Simulation summary

At the HSE06 level, Ti on the Zr site in monoclinic zirconium oxide (P2₁/c, no. 14) (net magnetization 1 μB (q = +1), 0 μB (q = 0)) (remark: the same atoms are lower as another defect; the host also self-traps holes; such energies were too low in their lab check) shows a vertical photoionisation energy for hole release from charge state +1 of 1.75 eV.

According to RPBE on r2SCAN+rVV10 geometries, an isolated In atom on suspended defect-free graphene, strained 2% biaxially in tension (remark: the same calculation in r2SCAN+rVV10 missed its lab check; may not be converged) has a binding energy at the most stable site, relative to the free atom (positive = bound) of 0.55 eV and a transition-state energy for penetration relative to the free atom of 10.73 eV.

According to r2SCAN+rVV10, the reaction La-O-H* + ZrCl4 → La-O-ZrCl3* + HCl (next cycle's ligand exchange; following O-H* + LaCp3 → O-La(C5H5)2* + CpH and then O-La(C5H5)2* + H2O → O-La(C5H5)(OH)* + CpH and then O-La(C5H5)(OH)* + H2O → O-La(OH)2* + CpH; the grafted La is bonded to two O and two OH of the surface) on OH-terminated α-cristobalite SiO₂(101) with 4.9 OH nm⁻² as single silanols (calculated in a cell of 1.63 square nanometers) (remark: the starting surface has a lower form) has a final length of the Zr-O bond formed in the reaction of 1.83 Å.

At the binary-encounter-Bethe (BEB) theory on G0W0 levels//ωB97X-D3(BJ) level, gaseous SiH2(OSiH3) (name: dihydrido(siloxo)silicon) (remark: this method missed its lab check) shows a maximum total EI cross section of 9.84 Å².

At the HSE06 level, hydrogen interstitial (H_i) in amorphous SnO₂ (156-atom supercell, sample 6, EF at the CBM, referenced to ½H₂) (remark: a learned potential made the glass; the activation energy is too high, to judge by measurements on In-Ga-Zn oxides) shows a ΔEf(min) + ΔEm(long-range) for charge state +1 of -0.55 eV.

According to HSE06, Al on Hf's site next to Al on Hf's site in HfO2 (Pca21) (charge -1, spin 1/2, about C1 symmetry, nucleus: Hf with 7 O at 2.05 to 2.33 Å, 3.48 Å from the atom with the most spin) (remark: this charge is never the stable one; the electron may be partly the host's own) has a site spin magnetisation (Voronoi-cell integration) of -0.001 electrons and an atomic d spin population ρd (PAW sphere) of -0.001 electrons.

At the transition-state theory on rev-vdW-DF2//r2SCAN+rVV10 level, the reaction PH2C(CH3)3(g) → PHC(CH3)3* + H* (dissociative adsorption) at neighbouring atoms of two dimers in one row (bare Si and bare Si) on adsorbate-free Si(001)-(2×1) (cell cross-section 2.36 nm² parallel to the surface) (remark: r2SCAN+rVV10 missed its lab check on barriers; the path was followed in a higher electronic state) shows a lg(k/s⁻¹), adsorbed state → TS, at 400 °C of 9.1, a lg(k/s⁻¹), adsorbed state → TS, at 600 °C of 10.0, a lg(k/s⁻¹), adsorbed state → TS, at 800 °C of 10.6 and a lg(k/s⁻¹), adsorbed state → TS, at 1000 °C of 11.0.

According to r2SCAN ΔSCF on HSE06 geometries, an O atom (bonded to 1 Si at 1.59 Å and 1 Sb at 1.94 Å with an angle of 142°; bonded to the added Sb; 4.8 Å into the amorphous SiO2 from the interface at the Si face (0001) of 4H-SiC) at a Si dangling bond (backed by three O) with Sb in place of the Si (charge 0; 4.8 Å into the amorphous SiO2 from the interface at the Si face (0001) of 4H-SiC) in a stack of SiO2 on the polar faces of 4H-SiC (remark: atoms' shifts narrowly missed their lab check; one small model of the interface) has an EB − ⟨EB⟩ for O 1s (average taken inside the amorphous SiO₂ without the defect) of -1.20 eV.

At the rev-vdW-DF2//r2SCAN+rVV10 level, the reaction Al* + 3 F* + H(Me2amd)(g) → Al vacancy + AlF2(Me2amd)(g) + HF(g) (Me2amd = N,N'-dimethylacetamidinate) at a top Al atom (originally bonded to 6 F) on α-AlF3(01-12) at its sixfold site (1.92 nm² cell) (remark: r2SCAN+rVV10 missed its lab check on which materials etch) shows a ΔE_rxn per atom removed (overall reaction) of 4.46 eV.

At the HSE06 ΔSCF on r2SCAN geometries level, the Ge-Ge pair (Ge_Al–Ge_Al) in wurtzite aluminium nitride (charge 0, atom: Ge with 3 N at 2.00 to 2.01 Å, part of the defect) (remark: such values missed their lab check) shows a Ge 2p XPS chemical shift vs. Ge on the Al site (q = +1) of -2.18 eV.

According to r2SCAN, N trapped at a vacancy of Al in Ta2AlC (P63/mmc) (N next to 3 Al and 2 Ta, including the vacancy's formation, N taken from N2 gas, removed Al referred to the pure element) (remark: not checked against measurements; a site further from the vacancy may bind it more) has a heat of solution without zero-point correction of 1.43 eV and a solution energy E_sol including zero-point energy of 1.46 eV.

According to PBEsol, Na at the coincidence interface of Cu(111) with Ru(0001) (one solute atom per 0.72 nm², matched at 13:12 surface cells, rotated by 16.1°, Ru strained by -2.7% and -2.7%) (remark: not checked against measurements; an idealized interface, with no sites tried inside the Ru) has a segregation energy at the preferred site with respect to the substitutional position in bulk Cu (negative = exothermic) of -0.21 eV.

At the r2SCAN level, a Ga atom (neighbours O at 1.81, 1.83, 1.83 and 1.85 Å; nearest metal Ga at 2.99 Å; 2.44 Å from the defect) at interstitial H (charge +1; as a hydroxyl; nearest metals Ga at 2.4 Å, In at 2.6 Å, In at 2.7 Å, In at 3.0 Å and Ga at 3.1 Å) in non-crystalline In-Ga oxide of metal composition In:Ga = 1:2 (remark: such values missed their lab check; a learned potential made the glass) shows a C_Q (e²qQ/h) of ⁷¹Ga of -14.9 MHz and an EFG asymmetry parameter η of 0.52.

According to RPBE//rev-vdW-DF2, the Si₃H₈* → SiH₃SiHSiH₃* + H* step on Si-terminated t-WSi₂(112) at a CO precoverage of 9.6 nm⁻² (1.24 nm² of surface per periodic cell) (remark: the layer has a lower arrangement that the search missed; the surface itself rearranges; counts from the reactant's rearranged layer; the top may be too high, as its layer is in a higher form than the reactant's; the search may have missed a lower arrangement of the layer; may include a further rebuilding of the surface; the layer is metastable; the top lies below the separated reactants or products) has an apparent activation energy relative to the gas-phase reactant of 2.00 eV and a TS energy shift, covered minus clean surface, gas-referenced of 1.30 eV.

At the r2SCAN+rVV10 level, the band of the scissor of SiH2 bonded to two O (one mode per cell) at the reacting site after the step O-H* + O-SiH2(NHtBu)* → (O)2SiH2* + tBuNH2 (earlier: SiH2(NHtBu)2 binds at O-H and loses NHtBu as tBuNH2) on a-InGaZnO₄ (6.9 OH/nm²) (cell covering 1.2 square nanometres) (remark: such values missed their lab check in r2SCAN+rVV10; one small patch, and a learned potential made the glass; the product may have lower forms) shows a harmonic vibrational frequency of 997 cm⁻¹ and a harmonic wavenumber after deuteration (H → D) of 723 cm⁻¹.

At the BEEF-vdW on rev-vdW-DF2 geometries level, an ordered monolayer of C6H6O (R-OH → RO* + ½ H2, R = phenyl) on adsorbate-free RuAl(110) (Γ = 3.19 molecules nm⁻², 2/cell) (remark: not checked against measurements; r2SCAN+rVV10's magnetism here may be an artefact; a ring has leant over, and binds through its carbons) shows an energy change per molecule on reaction of the gas with the uncoated surface (negative if energy is released) of -0.87 eV.

According to harmonic transition-state theory on r2SCAN+rVV10//rev-vdW-DF2, the surface step Zn(C₂H₅)(dmap)* → Zn(C₂H₅)* + dmap* on the Ni(111) surface (dmap: 1-dimethylamino-2-propoxide) (remark: the same calculation in rev-vdW-DF2 missed its lab check on barriers) has a log10(k1/s⁻¹), forward step, T = 200 °C of 10.0, a log10(k1/s⁻¹), forward step, T = 300 °C of 10.5, a log10(k1/s⁻¹), forward step, T = 400 °C of 10.9, a log10 of the reverse rate constant in s⁻¹ at 300 °C, per site at unit coverages of 6.6 and a log10 of the reaction probability per incident gas molecule at 300 °C of 0.0.

According to ωB97M-V/C-PCM//B3LYP-D4, the aqueous cleavage of the W-O bond of WO2(OH)-OWO2OH (a cluster model of WO3) by H3PO4 (1 further explicit water, etchant at 1 mol/L, a path on which the metal first binds the new group) (remark: this method missed its lab check; the change with temperature is unreliable; the metal has fewer neighbors than in many solids, so may react far more easily than its film; the metal may hold too few waters; ωB97M-V's barriers on metals are below measured ones; forms with a further bridge, which can be much lower, were left out) has a log10 of the Eyring rate constant per bond (s⁻¹) at 80 °C and 1 M etchant of 5.3 and a log10 of the Eyring rate constant per bond (s⁻¹) at 160 °C and 1 M etchant of 6.8.

According to RPBE//rev-vdW-DF2, the reaction SiHCl3* → SiHCl2* + Cl* on Si-terminated NbSi2(10-12) precovered with 5.2 I per nm² (1.53 nm² cell) (remark: the clean surface's value is doubtful; it binds differently on the clean surface) has a TS energy shift, covered minus clean surface, gas-referenced of 2.03 eV.

According to r2SCAN, an O atom (bonded to 1 In, 2 Ga and 1 Zn at 1.81 to 2.42 Å) in amorphous InGaZnO_x (In/Ga/Zn molar ratio 1/4/1) (quenched sample no. 6, free of defects) (remark: such values missed their lab check; a learned potential made the glass) has a C_Q (e²qQ/h) of ¹⁷O of 4.09 MHz and an EFG asymmetry parameter η of 0.86.

According to optB86b-vdW on r2SCAN geometries, vacancy-mediated migration of Ir in Ni₂Al₃ (P3̄m1, no. 164) (substitutional on the Ni site, paired with a Ni vacancy, chemical potentials limited by the elemental phases or spontaneous vacancy formation, competing compounds neglected) (remark: the same calculation in r2SCAN missed its lab check; diffusion in real samples may be far faster) has a diffusion activation energy at the equilibrium vacancy concentration under Ni-rich conditions of 4.88 eV and a diffusion activation energy at the equilibrium vacancy concentration under Al-rich conditions of 3.34 eV.

According to LDA on r2SCAN+rVV10 geometries, a free-standing (100) film of 6 cation layers cut from polar orthorhombic (Pca21) HfO2 (polar axis c, 1×2 cell, bare, doped with 1 La for Hf and 1 F for O per 51 Å² cell, dopants in the outermost cation layer) (remark: the same calculation in r2SCAN+rVV10 missed its lab check; the doped film is only metastable) has a dopant segregation energy (mid-film reference, negative when segregation is favored) of -2.414 eV per La.

According to a collision-limit estimate on CCSD(T)//PBE0-D3(BJ), the gas-phase reaction Sn(allyl)Cl3 → SnCl3 + allyl (remark: not checked against measurements; the program warned about an electronic state) has an upper-bound log10 k(p→∞) at 300 °C, with k in s⁻¹ of -1.9 and an upper-bound log10 k(p→∞) at 400 °C, with k in s⁻¹ of 1.2.

According to r2SCAN, the F-vacancy pair (F_O–V_Si) in zircon (ZrSiO₄) (charge -3, atom: Zr with 7 O at 1.99 to 2.42 Å and 1 F at 2.23 Å, 2.2 Å from the defect) has a ground-state Bader charge of Zr of 2.74 e and a Bader charge difference Δq of Zr (defective minus pristine crystal) of -0.01 e.

According to rev-vdW-DF2, SiCl4 adsorbed on Ni-terminated δ-Ni2Si(100) (axes b < a < c) precovered with 2.9 PF3 per nm² (1.05 nm² cell) has a shortest Cl–Ni bond length between adsorbate and surface of 2.30 Å and a maximum Cl–Si bond distance in the adsorbate of 2.09 Å.

At the r2SCAN level, an extra Ni atom in amorphous ZrSiO4 (charge +2, mean over cells' lowest sites) (remark: this method missed its lab check; a learned potential made the glass) shows a nearest-neighbor distance of Ni of 1.89 Å.

At the r2SCAN+rVV10 level, a 6-atom Mn cluster on Ir(111) (lowest heaped or upright form) (remark: the heaped form may be barely stable, or a saddle) shows a smallest Mn-Mn separation within the cluster of 2.49 Å, a distance to the nearest surface Ir atom of 2.50 Å, a Bader charge transfer from the cluster to the support (positive when the cluster loses electrons) of 2.87 e, a Σm_Hirshfeld over the cluster atoms (spin only) of 9.4 Bohr magnetons and a cluster adhesion energy referenced to the unrelaxed gas-phase cluster in its supported shape (positive means bound) of 15.73 eV.

According to r2SCAN on r2SCAN+rVV10 geometries, the adsorbed product of the step W(CO)5* → W(CO)4* + CO* (earlier: W(CO)6 dissociates at its bond to CO) on pristine copper (111) substrate (surface concentration Γ = 1.14 nm⁻²) (remark: the product may have lower forms) has a work function after adsorption of 5.81 eV.

According to HSE06 on r2SCAN geometries, an O atom (bonded to 3 Ga; 3.25 Å from the defect) at an O vacancy (charge 0; the missing O was bonded to 3 Ga; nearest metals Ga at 1.5 Å, Ga at 1.6 Å, Ga at 2.3 Å, Ga at 3.4 Å and Ga at 3.4 Å) in non-crystalline Ga-Zn oxide of metal composition Ga:Zn = 5:1 (remark: such values missed their lab check; a learned potential made the glass) has a C_Q (e²qQ/h) of ¹⁷O of 5.21 MHz.

According to r2SCAN + transition-state theory with a kT/h prefactor, a regular Si-O bond near the interface of HfO2/SiO2 on Si(110) (1.0 Å into the amorphous SiO2 from interface 1, the upper (110) face of Si against SiO2, total charge 0, reaction: among the atoms of Si-O + H2, a step that breaks H-H and forms O-H and Si-H) (remark: one path at one site in one model; a more direct path may be much lower; may include a change elsewhere in the stack; not checked against measurements) has a decadic logarithm of the ZPVE-corrected rate constant of the reverse reaction in s⁻¹ at 125 °C of 8.6 and a decadic logarithm of the ZPVE-corrected rate constant of the reverse reaction in s⁻¹ at 400 °C of 10.6.

According to LAK on r2SCAN geometries, Ta-substituted anatase TiO₂ (I41/amd) ([Ta] = 4.6×10²⁰ cm⁻³, 1.56% of Ti sites) (regularly spaced neutral dopants, constrained to the pristine r2SCAN cell, no SO coupling) (remark: the same calculation in HSE06 missed its lab check) has a computed dopant-induced band-gap change ΔEg between host-derived band edges of 0.035 eV.

According to HSE06 ΔSCF, a Si atom (bonded to 1 O at 1.61 Å, 1 H at 1.80 Å and 2 Si at 2.35 to 2.39 Å; 2.0 Å from the defect's centre; 1.0 Å into the Si from the interface) at a regular Si-Si bond with added F (charge +1; 0.9 Å into the Si from the interface) in a stack of Si(001)–Si₄O₅N₂ interface (remark: atoms' shifts narrowly missed their lab check; one small model of the interface; the frozen core made Si's shifts 12% too large in test molecules) has a ΔEB(Si 2p) relative to the same atom in the defect-free system of 1.35 eV.